Calculated properties

Calculations on tetragonal Hf4GaSi [I422] with WC yield a calculated VBM–CBM gap of 0.0 eV. With MGGAC, we obtain for the (100) facet of tetragonal LaRuPdSi2 [I-4m2] (10.3 Å thin film) a calculated VBM–CBM gap of 0.0 eV. With HSE, we obtain for the (0001) surface of TaSn2 [P6222] (7.4 Å film) a calculated VBM–CBM gap of 0.0 eV. With r2SCAN+D3(BJ), we obtain for a sheet of monoclinic NbPtS2Se2 [Pm] (3L) a calculated VBM–CBM gap of 0.0 eV. With vdW-DF3-opt1, we obtain for NbCo2B2 [Cmc21] a calculated VBM–CBM gap of 0.0 eV. With BEEF-vdW, we obtain for tetragonal Cu2NiAlTe4 [I-42m] a calculated VBM–CBM gap of 0.0 eV. With N12, we obtain for the (100) facet of monoclinic Pt7Sn3 [C2/m] (22.8 Å thin film) a calculated VBM–CBM gap of 0.0 eV. With HSE, we obtain for the (010) facet of orthorhombic Sc2ZrNiAu2Al3 [Amm2] (6.2 Å thin film) a calculated VBM–CBM gap of 0.0 eV.